Computed values

Within HSE06, ThCI (space group C2/m, no. 12) is found to have a computed band gap of 0.00 eV.
Within r2SCAN+rVV10, wurtzite-derived zinc silicon nitride is found to have a computed band gap of 3.89 eV.
Within r2SCAN+rVV10, Ag$_2$NaSI (space group Amm2, no. 38) is found to have a computed band gap of 0.69 eV.
Within r2SCAN, Y$_2$C$_2$As (space group C2/m, no. 12) is found to have a computed band gap of 0.00 eV.